GaAs, Zn replacing Ga paired with a vacant As site, Q = +1, S = 1/2, point group ~Cs | PBEsol on HSE06 geometries (remark: this charge is never the stable one) | integrated spin density summed over all As sites 0.28 electrons | integrated spin density summed over all Ga sites 0.67 electrons | integrated spin density summed over all Zn sites 0.05 electrons